1. silicon substituting for gallium together with added hydrogen near the amorphous Al2O3/amorphous InGa3Zn2O8 interface, 2.0 Å into the amorphous InGa3Zn2O8 from interface 1: TASK (remark: one site in one model; the glass itself may hold the carrier; the passivant doesn't stay bonded at the defect; includes a wider rearrangement of the stack; its depth differs with its charge; the same calculation in HSE06 missed its lab check) transition level above valence band of amorphous InGa3Zn2O8 (+2/0) 2.14 eV
2. V_Ga–H complex near the a-HfO2/a-InGa3Zn2O8 interface, 3.0 Å into the amorphous InGa3Zn2O8 from interface 1: TASK (remark: one site in one model; a metastable level in HSE06; the glass itself may hold the carrier; the passivant doesn't stay bonded at the defect; includes a wider rearrangement of the stack; its depth differs with its charge; the same calculation in HSE06 missed its lab check) transition level above valence band of amorphous InGa3Zn2O8 (+1/0) 1.73 eV